Simulation summary

formula	space group	case	functional	largest local spin magnetic moment μ$_{spin}$ [Bohr magnetons]
LaCrS$_3$	Pnma, no. 62	(010) facet, 7.5 Å thick layer	r2SCAN+rVV10	2.821